rigid-ion Morse (force field) run on TiGeO₄ (010) surface (Cmmm), 12.9 Å film finished: surface energy = 1.71 J/m²
PET-MAD-S 1.6 (machine-learned potential) run on Mg₃ZnSe₄ (112̄0) surface (R3̄m), 9.6 Å film finished: surface energy = 0.73 J/m²
PET-OMat-S (machine-learned potential) run on ScMnNi₂P₂ (010) surface (Pmc2₁), 13.7 Å film finished: surface energy = 1.57 J/m²
PBE+D3 run on AuCd (112̄0) surface (P6̄m2), 7.6 Å film (remark: doubtful: it includes the strain energy of another functional's geometry) finished: surface energy = 1.26 J/m²